Task: estimate the MACE-MPA-0 (machine-learned potential) result for Ta3Mo2C5 [Immm, no. 71].
Answer: atomic volume 11.0 Å³ per atom